First-principles data

[DFT-r2SCAN] amorphous InGaZnO4 of low density (5.24 g/cm³), Zn atom (bonded to 4 O; 2.74 Å from the defect) at interstitial H (charge +1; as a hydroxyl; nearest metals In at 2.6 Å, Zn at 2.7 Å, Zn at 2.7 Å, Zn at 2.7 Å and Ga at 3.3 Å) (remark: such values missed their lab check; a learned potential made the glass): ⁶⁷Zn quadrupole coupling C_Q (eQV_zz/h) = 29.9 MHz, EFG asymmetry parameter η = 0.39